{"formula": "Nb2SrO6", "sg": "C2/m", "xc": "GGA-PBEsol", "frequency of the lowest Γ-point optical mode (negative values denote imaginary frequencies) [cm^-1]": 107.6, "mean electronic dielectric constant ε∞": 4.170, "orientation-averaged phonon thermal conductivity at 300 K [W/mK]": 5.469, "directionally averaged lattice thermal conductivity at 300 K without isotope scattering [W/mK]": 5.477, "direction-averaged n(0)": 2.042}